Computed values

With the learned potential PET-MAD (on structures that it relaxed and DFT didn't), we obtain for Sr2AlNbO6 in Fm-3m (ion: H, by: interstitial) a migration barrier for interstitial H, by a learned potential of 0.53 eV and a migration barrier for interstitial H in all three directions, by a learned potential of 0.53 eV.

With the learned potential PET-MAD (on structures that it relaxed and DFT didn't), we obtain for La2Mg3Al in P4332 (ion: H, by: interstitial) a migration barrier for interstitial H, by a learned potential of 0.23 eV and a migration barrier for interstitial H in all three directions, by a learned potential of 0.23 eV.

Calculations on KTaO3 in Pm-3m (ion: H, by: interstitial) with the learned potential PET-MAD (on structures that it relaxed and DFT didn't) yield a migration barrier for interstitial H, by a learned potential of 0.48 eV and a migration barrier for interstitial H in all three directions, by a learned potential of 0.48 eV.